First-principles data

r2SCAN meta-GGA run on scheelite-type ReNaO4, N_O, with 6.25% nitrogen (remark: doubtful) finished: largest single-site spin moment (m_max) = 0.523 Bohr magnetons
TPSS run on Ag2BrI (R3m), (11-20) slab, 8.9 Å thick film finished: IP = 5.91 eV
HSE06@PBE run on sphalerite-type CdSe finished: theoretical lowest direct band-gap energy E_dir = 1.373 eV; vs measured: band gap 1.7 eV (sphalerite, 300 K, direct)
GGA-PBE run on In2SrBaO5 (Cc), La_Ba, 1 out of 4 (remark: doubtful) finished: energy of substitution = -1.05 eV
GGA-PBEsol run on AlGaN2 (P3m1), neutral Ga-on-Al antisite (site 1 of 2), 32-atom cell finished: theoretical maximum gap around the Fermi energy = 2.660 eV, theoretical gap between the highest occupied and lowest unoccupied levels = 2.660 eV
GGA-PBEsol run on orthorhombic InS (Pnnm), (010) surface, 21.3 Å film finished: work function Φ = 4.38 eV
GGA-PBEsol run on CrPbO4 (Cmmm), (010) slab, 13.4 Å thick film finished: work function Φ = 5.89 eV
MS2 run on zincblende CdTe, (110) slab, 11.7 Å thick film finished: theoretical band gap = 1.49 eV; vs measured: bulk CdTe (sphalerite, F-43m): band gap 1.5 eV (at Γ)